CoNiP [P4/nmm, no. 129], +1.5% biaxial strain in the (100) plane by PBEsol -> elastic strain energy 4.849 meV per atom, mean in-plane stress σ∥ (positive = tensile) 4.910 GPa
ordered Al₀.₅Ga₀.₅PTe₂Se₂ [P1, no. 1], +0.5% uniaxial strain along [100] by r2SCAN -> elastic strain energy 0.107 meV per atom, uniaxial stress (tension positive) 0.224 GPa
scheelite-type BaO₄W, -2.25% biaxial strain in the (001) plane by r2SCAN -> elastic strain energy 6.806 meV per atom, mean in-plane stress σ∥ (positive = tensile) -2.752 GPa
C18H4Cl4As4S4 [P-1], +3% uniaxial strain along [001] by PET-OMat-S+D3(BJ) (machine-learned potential) -> elastic strain energy 1.495 meV per atom, uniaxial stress (tension positive) 1.105 GPa
ordered Cd₀.₄Hg₀.₄Zn₀.₂Se [I4̄m2, no. 119], -1% uniaxial strain along [001] by N12 -> elastic strain energy 0.301 meV per atom, uniaxial stress (tension positive) -0.284 GPa
ordered Hg₀.₅Zn₀.₅Se₀.₁₂₅S₀.₁₂₅Te₀.₇₅ [P1, no. 1], +1.2% biaxial strain in the (001) plane by r2SCAN -> elastic strain energy 2.061 meV per atom, mean in-plane stress σ∥ (positive = tensile) 0.953 GPa
Na3GaI4 [I4/mmm], +3% uniaxial strain along [110] by PET-OMat-S (machine-learned potential) -> elastic strain energy 1.785 meV per atom, uniaxial stress (tension positive) 0.530 GPa
monoclinic NbTe2 [C2/m], +2.25% uniaxial strain along [010] by SevenNet-l3i5 (machine-learned potential) -> elastic strain energy 1.938 meV per atom, uniaxial stress (tension positive) 0.969 GPa
rhombohedral S₂W, +1.5% uniaxial strain along [1-100], other dimensions held by GFN1-xTB (tight binding) (remark: doubtful: it relaxed to a cell whose proportions differ from the given one's by over 8%) -> elastic strain energy 2.400 meV per atom, uniaxial stress (tension positive) 2.947 GPa
Bi₂Cl₈Hg₃S₂ [C2/m, no. 12], +1.6% biaxial strain in the (100) plane by PET-MAD-S 1.6+D3(BJ) (machine-learned potential) -> elastic strain energy 1.998 meV per atom, mean in-plane stress σ∥ (positive = tensile) 0.731 GPa
ordered Ga₀.₅Al₀.₅Bi [Pmm2, no. 25], -3% biaxial strain in the (001) plane by BEEF-vdW (remark: doubtful) -> elastic strain energy 11.09 meV per atom
RhV [Cmmm, no. 65], -2.25% uniaxial strain along [010], other dimensions held by MACE-MPA-0 (machine-learned potential) -> elastic strain energy 8.530 meV per atom, uniaxial stress (tension positive) -9.279 GPa
PdPt₄ [C2/m, no. 12], +1% uniaxial strain along [010] by EAM (force field) -> elastic strain energy 0.857 meV per atom, uniaxial stress (tension positive) 1.802 GPa
ordered NiZr₀.₆₂₅Ti₀.₃₇₅ [I4/mmm, no. 139], +1.5% shear strain between [100] and [001] by PET-MAD-S 1.6 (machine-learned potential) -> elastic strain energy 0.152 meV per atom, τ_shear 0.209 GPa
Pb3SnSe3Te [Amm2], -3% biaxial strain in the (001) plane by GFN1-xTB (tight binding) -> elastic strain energy 24.56 meV per atom, mean in-plane stress σ∥ (positive = tensile) -4.859 GPa
ScV₂ [P6/mmm, no. 191], +2% biaxial strain in the (0001) plane by LDA (remark: doubtful) -> elastic strain energy 9.206 meV per atom
Au4Cu3In [I4/mmm], +1.6% uniaxial strain along [100] by r2SCAN (remark: doubtful) -> elastic strain energy -0.277 meV per atom
Br₅Cs₂IMo [I4mm, no. 107], -2.25% biaxial strain in the (001) plane by MACE-MPA-0 (machine-learned potential) -> elastic strain energy 2.219 meV per atom, mean in-plane stress σ∥ (positive = tensile) -0.441 GPa
CoF₄Rb₂ [I4/mmm, no. 139], -1% uniaxial strain along [110] by r2SCAN (remark: doubtful) -> elastic strain energy 0.422 meV per atom
CaGeMg [P6̄2m, no. 189], +0.8% uniaxial strain along [0001] by PBEsol -> elastic strain energy 0.373 meV per atom, uniaxial stress (tension positive) 0.743 GPa
Al₂InN₄Y [P3m1, no. 156], +1.5% biaxial strain in the (0001) plane by PBEsol -> elastic strain energy 4.113 meV per atom, mean in-plane stress σ∥ (positive = tensile) 3.298 GPa
ordered Cd₀.₂₅Hg₀.₇₅Te [Pmn2₁, no. 31], -2.25% biaxial strain in the (001) plane, other dimensions held by r2SCAN -> elastic strain energy 11.21 meV per atom, mean in-plane stress σ∥ (positive = tensile) -2.284 GPa
orthorhombic B₄Fe, +3% uniaxial strain along [010], other dimensions held by MACE-MPA-0 (machine-learned potential) -> elastic strain energy 13.24 meV per atom, uniaxial stress (tension positive) 19.33 GPa
β-Al₂O₅Ti [Cmcm, no. 63], +1% uniaxial strain along [001] by MACE-MPA-0 (machine-learned potential) -> elastic strain energy 0.554 meV per atom, uniaxial stress (tension positive) 1.675 GPa
Ge₂Si₃Sn₂ [R3m, no. 160], +0.8% biaxial strain in the (0001) plane by r2SCAN -> elastic strain energy 1.461 meV per atom, mean in-plane stress σ∥ (positive = tensile) 1.250 GPa
AlPo₂Tl [I4/mcm, no. 140], +4.5% biaxial strain in the (001) plane, other dimensions held by rSCAN -> elastic strain energy 18.48 meV per atom, mean in-plane stress σ∥ (positive = tensile) 1.724 GPa
Lu₆O₁₂Ta [R3̄, no. 148], -3% biaxial strain in the (0001) plane, other dimensions held by PET-OMat-S (machine-learned potential) -> elastic strain energy 30.48 meV per atom, mean in-plane stress σ∥ (positive = tensile) -13.77 GPa
Zr8Co3Cu [C222], -0.5% biaxial strain in the (010) plane by MACE-MPA-0 (machine-learned potential) -> elastic strain energy 0.355 meV per atom, mean in-plane stress σ∥ (positive = tensile) -0.608 GPa
AgAlO2 [P63/mmc], +2.4% biaxial strain in the (11-20) plane by PET-OMAD-S (machine-learned potential) -> elastic strain energy 15.22 meV per atom, mean in-plane stress σ∥ (positive = tensile) 8.804 GPa
ordered Ge₀.₅Sn₀.₅S₀.₅Te₀.₅ [R3m, no. 160], +3.6% shear strain between [11-20] and [0001] by PBEsol -> elastic strain energy 3.867 meV per atom, τ_shear 1.395 GPa
C₃H₉ClSi [P2₁/m, no. 11], +3% biaxial strain in the (100) plane, other dimensions held by r2SCAN+D3(BJ) -> elastic strain energy 0.876 meV per atom, mean in-plane stress σ∥ (positive = tensile) 0.372 GPa
ordered ScBiTe₀.₅Se₀.₅ [P4mm, no. 99], -1% biaxial strain in the (100) plane by PET-OMAD-S (machine-learned potential) -> elastic strain energy 1.486 meV per atom, mean in-plane stress σ∥ (positive = tensile) -0.930 GPa